## (1 0 0)-oriented monoclinic NiCoGeSi surface (space group P2_1, no. 4), film thickness 9.2 Å
LDA results
workfunction: 4.7 eV

## hexagonal MoPBr (space group P6_3mc, no. 186)
PBE+D3(BJ) results
average volume per atom: 18 Å³/atom

## YTi2S4I (space group P4/mmm), (101) surface, 4.1 Å film
PBEsol results
mean nearest-neighbor separation: 2.396 Å
film thickness (nucleus to nucleus): 2.553 Å
minimum nearest-neighbour distance: 2.224 Å

## orthorhombic MoWC (space group P2_12_12, no. 18), neutral W vacancy defect, 24-atom cell, chemical potentials of the pure elements
r2SCAN+rVV10 results
ΔE_f: 2.3 eV

## ZrSiO4 (space group I-4m2), (100) surface, 3.7 Å film
PBEsol results
electron affinity (EA): 3.6 eV

## monoclinic ZrHf2S4Se2 (space group C2/m, no. 12), neutral Hf self-interstitial, 27-atom cell, chemical potentials of the pure elements
PET-OMAD-S+D3(BJ) (machine-learned potential) results
ΔE_f: -1.8 eV

## cubic In4Sb3As (space group P-43m, no. 215)
optB88-vdW results
remark: doubtful: the k-mesh, or the interpolation on it, may be too coarse
Hill shear modulus: 13.57 GPa
aggregate Young's modulus Y (VRH): 36.45 GPa
ν_H: 0.342
Vickers hardness predicted by an empirical model: 2.050 GPa
polycrystalline longitudinal elastic wave velocity v_l: 3.261 km s⁻¹
v_t (polycrystal): 1.597 km s⁻¹

## AlBN2 (space group Cm), (010) surface, 5.3 Å film
PBE results
E_vac − E_VBM: 5.0 eV